barium aluminum tantalate (Ba2AlTaO6) (Fm-3m)
functional: r2SCAN+rVV10
density: 7.65 g/cm³
energy relative to competing phases: -25 meV/atom
cohesive energy: 6.74 eV atom⁻¹

F5KORbSb (Cm)
functional: r2SCAN+rVV10
density: 4.20 g/cm³
cohesive energy: 4.00 eV atom⁻¹

Ba4CrFe3O32S8 (P1)
functional: r2SCAN+U
density: 3.71 g/cm³
energy relative to competing phases: 62 meV/atom

BeHgTe6Zn4 (C222)
functional: r2SCAN+rVV10
density: 6.10 g/cm³
cohesive energy: 2.65 eV atom⁻¹

ScPaHf23Si7O64 (P1), no spin
functional: r²SCAN
density: 9.04 g/cm³
cohesive energy: 7.46 eV atom⁻¹

F19H20Mg5O21ScZn14 (P1)
functional: r²SCAN
density: 4.17 g/cm³
energy relative to competing phases: 21 meV/atom
cohesive energy: 4.01 eV atom⁻¹

AlBiO16Sn6 (C2/m)
functional: r²SCAN
density: 7.01 g/cm³
energy relative to competing phases: 34 meV/atom
cohesive energy: 4.81 eV atom⁻¹

VFe2Co3Pd6 (P4/mmm)
functional: r²SCAN
density: 10.16 g/cm³
energy relative to competing phases: 65 meV/atom
cohesive energy: 4.53 eV atom⁻¹
total DOS at the Fermi energy: 0.87 per eV per atom

Y4Au3ZnPb4 (P-43m)
functional: r²SCAN
density: 9.80 g/cm³
energy relative to competing phases: 55 meV/atom
cohesive energy: 3.99 eV atom⁻¹
total DOS at the Fermi energy: 0.30 per eV per atom

MgTlAs (R-3m)
functional: rev-vdW-DF2
density: 6.21 g/cm³
energy relative to competing phases: 9 meV/atom
total DOS at the Fermi energy: 0.07 per eV per atom

Au4BaPt (P-6m2)
functional: r²SCAN
density: 14.40 g/cm³
energy relative to competing phases: 5 meV/atom
cohesive energy: 4.05 eV atom⁻¹
total DOS at the Fermi energy: 0.22 per eV per atom

MoO2V (Pc)
functional: r2SCAN+U
density: 5.89 g/cm³
energy relative to competing phases: 243 meV/atom

AlGePd2 (P2_1/m)
functional: r²SCAN
density: 8.24 g/cm³
cohesive energy: 4.50 eV atom⁻¹
total DOS at the Fermi energy: 0.28 per eV per atom

BiLaSr4Te4 (I4/m)
functional: r2SCAN+rVV10
density: 5.42 g/cm³
energy relative to competing phases: 38 meV/atom
cohesive energy: 4.29 eV atom⁻¹

F16O16P8RuTl7 (C2/m)
functional: r2SCAN+rVV10
density: 5.08 g/cm³
energy relative to competing phases: 110 meV/atom
cohesive energy: 4.52 eV atom⁻¹

O12Sc5Tl3 (Pm)
functional: r²SCAN
density: 7.07 g/cm³
energy relative to competing phases: 71 meV/atom
cohesive energy: 5.64 eV atom⁻¹

Ba3ZnO (Pnma)
functional: r²SCAN
density: 5.10 g/cm³
energy relative to competing phases: 29 meV/atom
cohesive energy: 3.25 eV atom⁻¹
total DOS at the Fermi energy: 0.41 per eV per atom

Ho2Ru2ScSi3 (Cmcm)
functional: GGA-PBEsol
density: 7.69 g/cm³
energy relative to competing phases: 17 meV/atom
total DOS at the Fermi energy: 0.45 per eV per atom

HfO8Pb3 (P2/c)
functional: r²SCAN
density: 9.64 g/cm³
energy relative to competing phases: 14 meV/atom
cohesive energy: 4.79 eV atom⁻¹

RbY2AsTe2 (P-3m1)
functional: r2SCAN+rVV10
density: 5.13 g/cm³
energy relative to competing phases: 36 meV/atom
cohesive energy: 4.61 eV atom⁻¹

C2LiS2TaTiZr (R-3m)
functional: r²SCAN
density: 6.34 g/cm³
energy relative to competing phases: 48 meV/atom
cohesive energy: 6.41 eV atom⁻¹
total DOS at the Fermi energy: 0.19 per eV per atom

AlBCaO4 (P2_1)
functional: r²SCAN
density: 2.94 g/cm³
cohesive energy: 6.40 eV atom⁻¹

antifluorite dipotassium oxide
functional: r2SCAN+rVV10
density: 2.48 g/cm³
energy relative to competing phases: -214 meV/atom
cohesive energy: 2.78 eV atom⁻¹
lab value: density 2.32 g/cm³ (CaF2 type), cohesive energy 189.2 kcal/mol (antifluorite)

Al2CuSbTe2 (I-4m2)
functional: r2SCAN+rVV10
density: 4.93 g/cm³
energy relative to competing phases: 31 meV/atom
cohesive energy: 3.57 eV atom⁻¹